Computed values

Q: What does DFT (PBEsol) give for Sr2H3Br in P-3m1 (on the lattice of Ba2H3Br) (remark: doubtful: two programs disagree under PBEsol)?
A: The optical anisotropy Δn (n_e − n_o) is -0.109.

Task: estimate the DFT (PBEsol) result for cubic Hf3TiRh4As4 in P-43m.
Answer: optical anisotropy Δn (n_e − n_o) 0.000

Q: What does DFT (PBEsol) give for tetragonal ZnS in P4_2/mnm?
A: The optical anisotropy Δn (n_e − n_o) is 0.011.
When ZnS (wurtzite, P63mc) is measured, the size of the birefringence is 0.02.

Q: What does DFT (PBEsol) give for trigonal GaGeO3 in P-31m?
A: The optical anisotropy Δn (n_e − n_o) is 0.064.